r2SCAN ΔSCF on HSE06+D3(BJ) geometries predicts that a Hf atom (bonded to 5 O at 1.92 to 2.17 Å; 2.3 Å from the defect's centre; 6.7 Å into the amorphous HfO2 from the interface) at an O vacancy (charge 0; 5.2 Å into the amorphous HfO2 from the interface) in a stack of amorphous HfO2/monolayer WS2 stack (remark: atoms' shifts narrowly missed their lab check; one small model of the interface; the frozen core made Hf's shifts 21% too large in test molecules) has a core-level shift (CLS) of Hf 4f from its mean binding energy inside the pristine (defect-free) amorphous HfO2 of -0.50 eV.

transition-state theory on r2SCAN+rVV10 gives the reaction O-H* + TiCl4 → O-TiCl3* + HCl (first ligand exchange) on TiN(111) with a complete O layer at the next N layer's sites and H on 1/3 of the O (surface cell area 0.93 nm²) (remark: this method missed its lab check on barriers; a structure isn't fully relaxed) a base-10 logarithm of the per-site rate (s⁻¹, per free site) of barrier crossing from the gas at 1 Torr and 400 °C of 4.2, a log₁₀ of the first-order rate constant for reaction from the adsorbed state, in s⁻¹, at 100 °C of 7.3, a log₁₀ of the first-order rate constant for reaction from the adsorbed state, in s⁻¹, at 200 °C of 8.6, a log₁₀ of the first-order rate constant for reaction from the adsorbed state, in s⁻¹, at 300 °C of 9.5 and a log₁₀ of the first-order rate constant for reaction from the adsorbed state, in s⁻¹, at 400 °C of 10.1.

transition-state theory on HSE06-D3(BJ)//r2SCAN+rVV10 with a ωB97M-V cluster correction gives the etch step (*O)SiF3 + HCl(g) → *OH + SiClF3(g) (HCl breaking the last Si-O back bond; once the site has reacted with 3 HF) on bare α-quartz SiO2(0001) closed by siloxane bridges (1.44 nm² supercell) (remark: r2SCAN+rVV10 missed its lab check on barriers) a log10 reaction rate (s⁻¹ per free site, from gas, 1 Torr, 25 °C) of -19.0, a log10 reaction rate (s⁻¹ per free site, from gas, 1 Torr, 250 °C) of -9.9, a log10 reaction rate (s⁻¹ per free site, from gas, 1 Torr, 600 °C) of -5.0, a base-10 logarithm of the first-order rate constant in s⁻¹ for reaction of the adsorbed reactant at 25 °C of -13.5 and a base-10 logarithm of the first-order rate constant in s⁻¹ for reaction of the adsorbed reactant at 250 °C of -3.1.

r2SCAN+rVV10//rev-vdW-DF2 gives Al–(Me-amd) bond cleavage in Al(Me-amd)(CH3)2* on Al-terminated NiAl(100), giving Al(CH3)2* + Me-amd* (Me-amd: N,N'-dimethylacetamidinate) (remark: this method puts whole depositions too far uphill) a ΔE_rxn (species adsorbed separately) of 0.18 eV.

PBEsol predicts that an adsorbed Ag monomer on compressively strained Al(111) (1.5%, biaxial) (remark: not checked against measurements) has a minimum activation energy for surface diffusion by hopping of 0.060 eV.

r2SCAN predicts that interstitial beryllium at an a-type threading edge dislocation (TED) in gallium mononitride [P63mc] (Burgers vector 1/3⟨11-20⟩, line along [0001], glide plane (1-100), core structure: 5/7 ring, one defect per 10.4 Å of line) (remark: this method missed its lab check in Si) has a dislocation binding energy (positive = attractive), EF at 51% of the gap above the VBM, charge 0 at the core and +2 in the bulk of 4.18 eV.

PBEsol ΔSCF on HSE06 geometries gives an O atom (bonded to 2 Hf at 1.92 to 2.39 Å and 1 Y at 2.23 Å; bonded to the added Y; 0.8 Å into the monoclinic HfO2 from the interface) at Y on Hf's site (charge -1; 0.9 Å into the monoclinic HfO2 from the interface) in a stack of (001)-oriented monoclinic HfO2 on amorphous SiO2 (remark: atoms' shifts narrowly missed their lab check; one small model of the interface) an O 1s binding energy shift with respect to the same atom without the defect of -0.44 eV, an initial-state contribution to the O 1s core-level shift relative to the same atom without the defect of -0.37 eV and a core-hole screening contribution to the O 1s shift with respect to the same atom in the absence of the defect of -0.07 eV.

ωB97M-V/C-PCM//B3LYP-D4 predicts that water-induced Al–N bond scission in aqueous Al(NH2)2(NH3)-NHAl(NH2)2(NH3) (a molecular model of AlN) (hydrolytic cleavage in neat water with 3 additional explicit waters) (remark: this method missed its lab check; the metal has fewer neighbors than in many solids, so may react far more easily than its film; the metal may hold too few waters; ωB97M-V's barriers on metals are below measured ones; forms with a further bridge, which can be much lower, were left out) has a Gibbs free energy barrier at 25 °C (largest rise from the reactants or any preceding minimum) of 31.5 kJ/mol and a log10 of the Eyring rate constant per bond (s⁻¹) in pure water at 25 °C of 7.3.

LAK on r2SCAN geometries gives a Ga atom (bonded to 4 O; 3.67 Å from the defect) at an O vacancy holding one H (charge +1; as H on metal; the missing O was bonded to 1 In and 2 Ga; nearest metals Ga at 1.6 Å, Ga at 2.0 Å, In at 2.5 Å, Ga at 3.3 Å and Ga at 3.6 Å) in amorphous In-Ga-O with In:Ga = 1:5 (remark: such values missed their lab check; a learned potential made the glass) a ⁷¹Ga quadrupole coupling constant (C_Q) of 22.6 MHz.

rev-vdW-DF2 predicts that a GaSe/HfSSe van der Waals heterostructure with GaSe below and HfSSe above, AbbA BcA stacked, HfSSe sequence Se-Hf-S from the bottom (bottom-up stacking notation, uppercase anions, strained into a commensurate 1×1 cell) (remark: not checked against measurements) has a dipole potential step (upper vacuum relative to lower vacuum) of -25.7 mV, a rigid-layer shear mode frequency of 14.1 cm-1 and an interlayer breathing mode frequency in the rigid-layer approximation of 27.6 cm-1.

non-spin-polarized r2SCAN+rVV10//rev-vdW-DF2 in VASP predicts that the reaction acac* → CH3C(CH)O* + CH3CO* on RuAl(110) (acac: acetylacetonate) (remark: the same calculation in rev-vdW-DF2 missed its lab check; these minima needn't be the lowest) has a forward reaction barrier relative to the local minimum directly before the TS of 0.439 eV and a barrier of the reverse reaction from the nearest minimum on the product side of the transition state of 1.160 eV.

transition-state theory with Eckart tunneling on PW6B95-D3(BJ)//ωB97X-D3(BJ) predicts that the gas-phase conversion of SiBr(NH2)3 to Si(NH2)4 via protonolysis by NH3 with release of HBr (remark: the same calculation in ωB97M-V missed its lab check on rates) has a log10 of the high-pressure-limit rate constant (cm³ molecule⁻¹ s⁻¹) at 100 °C of -21.6, a log10 of the high-pressure-limit rate constant (cm³ molecule⁻¹ s⁻¹) at 200 °C of -19.9, a log10 of the high-pressure-limit rate constant (cm³ molecule⁻¹ s⁻¹) at 300 °C of -18.9 and a log10 of the high-pressure-limit rate constant (cm³ molecule⁻¹ s⁻¹) at 400 °C of -18.1.

r2SCAN on r2SCAN+rVV10 geometries predicts that the adsorbed product of the step Fe(CO)5 → Fe(CO)4* + CO on hydroxylated monoclinic HfO2(-111), with 2.3 terminal OH and 2.3 bridging OH per nm² (coverage 0.76 per nm²) (remark: the product may have lower forms) has an adsorption-induced vacuum level shift ΔE_vac (relative to the surface without adsorbate) of 0.24 eV.

RPBE on r2SCAN geometries gives vacancy-mediated migration of Cr in hafnium metal [P63/mmc] (occupying the Hf lattice site, associated with a missing Hf atom) (remark: not checked against measurements) a migration energy in the (001) plane of 0.75 eV, an upper bound on the migration barrier for three-dimensional diffusion of 0.78 eV, an energy of the highest solute–vacancy exchange transition state above the lowest-energy solute–vacancy pair of 0.75 eV and a solute–vacancy binding enthalpy at 0 K (positive when the pair is bound) of -0.02 eV.

HSE06 on r2SCAN geometries predicts that a Ga atom (bonded to 4 O; 2.64 Å from the defect) at interstitial H (charge -1; as a hydroxyl; nearest metals Zn at 2.3 Å, Zn at 2.4 Å, Ga at 2.6 Å, Zn at 2.8 Å and Ga at 3.1 Å) in amorphous oxide with a metal composition of In:Ga:Zn = 1:2:1 (remark: such values missed their lab check; a learned potential made the glass; metals trap two of the electrons, and in HSE06 such forms are almost never as stable as charge +1) has a ⁷¹Ga quadrupole coupling constant (C_Q) of -18.0 MHz.

r2SCAN predicts that an O atom (bonded to 1 In, 1 Ga and 1 Zn; 3.19 Å from the defect) at an O vacancy holding one H (charge +1; as H on metal; the missing O was bonded to 1 In and 2 Zn; nearest metals Zn at 1.9 Å, Zn at 2.0 Å, In at 2.1 Å, In at 3.3 Å and Ga at 3.4 Å) in amorphous oxide with a metal composition of In:Ga:Zn = 3:1:2 (remark: such values missed their lab check; a learned potential made the glass) has a NQCC C_Q for ¹⁷O of 5.63 MHz and an EFG tensor asymmetry of 0.70.